Calculated properties

* OH-terminated SiO2(101) (α-cristobalite, single silanols, 4.9 OH nm⁻²), etch step (*O)3TiF + H2O(g) → (*O)2TiF(OH)···*OH (H2O adding across the Ti-O back bond; Ti in place of the reacting Si atom), 1.63 nm² surface cell: RPBE//r2SCAN+rVV10 (remark: not checked against measurements) E_ads = E(surface + reactant) − E(surface) − E(reactant) -0.02 eV, reaction energy from separated reactants to product 0.42 eV, relative energy of the product at the best site found (separated reactants as zero) 0.14 eV
* hydrogen-passivated (2×1) reconstruction of the silicon (001) surface, outside the reaction site, reaction SiHCl3(g) → SiHCl2* + Cl* (dissociative adsorption) at the two atoms of one dimer (bare Ge and bare Ge), 2.36 nm² surface cell: ωB97M-V//r2SCAN+rVV10 (remark: not checked against measurements) adsorption energy before reaction, E(adsorbed) − E(separated) -0.52 eV, reaction energy relative to the separated reactants -1.86 eV